* Fe3Co [Pmma], (100) surface, 5.9 Å film: GGA-PBEsol γ<sub>surf</sub> 2.81 J/m^2
* In<sub>3</sub>NPAs (100) [Imm2, no. 44], 8.0 Å film: SevenNet-0 (machine-learned potential) γ<sub>surf</sub> 0.41 J/m^2